Calculated properties

Zn6As3Br2Cl (space group I212121) by r2SCAN meta-GGA → mean atomic volume 24.4 Å³ per atom
BaMgGeO4 (space group P63) by r2SCAN meta-GGA → mean atomic volume 15.9 Å³ per atom